First-principles data

| Crystal | Space group | Method | Result |
|---|---|---|---|
| AuCu3-type PuPd3 | Pm-3m | r2SCAN | formation energy -0.7 eV atom⁻¹ |
| La₂AgAl₆Si₄ | R-3m, #166 | r2SCAN | imaginary dielectric function ε_2 (interband only) at 0.5 eV 18; imaginary dielectric function ε_2 (interband only) at 0.75 eV 25; imaginary dielectric function ε_2 (interband only) at 1 eV 19; imaginary dielectric function ε_2 (interband only) at 1.25 eV 14; imaginary dielectric function ε_2 (interband only) at 1.5 eV 14; imaginary dielectric function ε_2 (interband only) at 2 eV 18 |
| Ti₂Pd₅ | C2/c, #15 | r2SCAN | formation energy -0.6 eV atom⁻¹ |
| K₃CuCl₅ | I422, #97 | r²SCAN+U+rVV10 | K 3p electron count per atom (filled states) 6.0; DOS-weighted average of E − E_VBM over occupied K 3p states -11.48 eV; Cu 3d electron count per atom (filled states) 9.3; DOS-weighted average of E − E_VBM over occupied Cu 3d states -3.52 eV; Cl 3p electron count per atom (filled states) 5.7; DOS-weighted average of E − E_VBM over occupied Cl 3p states -1.36 eV |
| Mg₈Sn₂Si | C2/m, #12 | r2SCAN | formation energy -0.1 eV atom⁻¹ |
| Ce₄C₂IBr₄ | C2/m, #12 | r²SCAN+rVV10 | electric field gradient V_zz at C -2.19 ×10²¹ V/m²; EFG asymmetry parameter η at the C site 0.09; electric field gradient V_zz at I -17.3 ×10²¹ V/m²; EFG asymmetry parameter η at the I site 0.91; I NQCC (absolute value) 288 MHz; highest-frequency I NQR line 77.2 MHz |
| V5Mn4Ru | P4/mmm | r2SCAN | plasma frequency 3.87 eV; rms electron group velocity at E_F 3.47 ×10⁵ m/s; ρ·λ 13.2 ×10⁻¹⁶ Ω m²; smallest intraband plasma frequency 3.54 eV; ω_p,max 4.02 eV; figure of merit ρλ along the optimal transport axis 11.9 ×10⁻¹⁶ Ω m² |
| C14H15BrO3 | P21 | r²SCAN+rVV10 | Br 4p electron count per atom (filled states) 5.1; DOS-weighted average of E − E_VBM over occupied Br 4p states -1.35 eV |